Computed values

RhAl (CsCl prototype), Σ3 (111)[11̄0] symmetric tilt grain boundary, Cl on Rh site, solute concentration at the boundary of 1 atom/0.61 nm²
functional: r²SCAN
remark: not checked against measurements
segregation energy from a substitutional site in bulk RhAl (negative if bound) (most stable site): -1.97 eV